adsorbate-free W (110) facet, surface W atom (bonded to 10 W, and to O of the adsorbate; 0.2 Å above the adsorbate-free surface's top heavy atom) beside reacted WOCl4 (split into ClOW (on W) and 3 × Cl (on W)), coverage 0.88 per nm² | PBEsol ΔSCF on r2SCAN+rVV10 geometries (remark: its lab check passed, but had no case like this; other products may be lower) | W 4f7/2 BE (vs. E_F, one-point calibration to experiment): 31.69 eV | W 4f7/2 chemical shift referenced to the substrate's own W 4f7/2 line: 0.30 eV